First-principles data

hexagonal vanadium disilicide, monocrystalline with (11-20) top facet, current flow along [0001], zero surface specularity | r²SCAN + a Boltzmann size-effect model (remark: not checked against measurements; its bulk resistivity comes from a calculation that missed its lab check) | 295 K resistivity of a square nanowire, 5 nm × 5 nm cross-section: 50.9 μΩ-cm | 295 K resistivity of a square nanowire, 10 nm × 10 nm cross-section: 41.5 μΩ-cm | 295 K resistivity of a square nanowire, 20 nm × 20 nm cross-section: 37.3 μΩ-cm
Cu2Cd Laves phase (#194), single-crystalline, (0001) top surface, in-plane current with I ⟂ [11-20], specularity parameter p = 0 at all surfaces | r²SCAN + a Boltzmann size-effect model (remark: not checked against measurements; its bulk resistivity comes from a calculation that missed its lab check) | 295 K resistivity of a square nanowire, 5 nm × 5 nm cross-section: 24.9 μΩ-cm | 295 K resistivity of a square nanowire, 10 nm × 10 nm cross-section: 15.5 μΩ-cm | 295 K resistivity of a square nanowire, 20 nm × 20 nm cross-section: 10.7 μΩ-cm